* LaCsO$_2$ in R$\bar{3}$m: r2SCAN m$_e$* 0.53 m₀
* Cu$_2$ScYO$_2$Te$_2$ in P4mm: r2SCAN+D3(BJ)-ATM m$_e$* 1.16 m₀
* SnK$_2$SeTe in P2$_1$/m: BEEF-vdW m$_e$* 0.38 m₀
* LiYPdGe in F-43m: BEEF-vdW m$_e$* 0.36 m₀
* Li$_2$AgAsS$_4$ in I$\bar{4}$2m: PBEsol m$_e$* 0.49 m₀
* AgNaTe in Cmme: PBEsol m$_e$* 0.39 m₀
* Fr2NbSeI4Cl in I4mm: PBEsol m$_e$* 0.71 m₀
* Hg$_4$Cd$_4$S$_7$Se in P3m1: r2SCAN m$_e$* 0.06 m₀
* Al$_2$InP$_2$As in Imm2: MN15-L m$_e$* 0.33 m₀
* CsGeSe$_3$ in P$\bar{1}$: PBEsol (remark: doubtful) m$_e$* 0.52 m₀
* Ba2La2Ag2SeS5 in Cm: WC m$_e$* 0.47 m₀
* ZrGa$_2$ZnN$_4$ in I$\bar{4}$: r2SCAN+D3(BJ) m$_e$* 0.40 m₀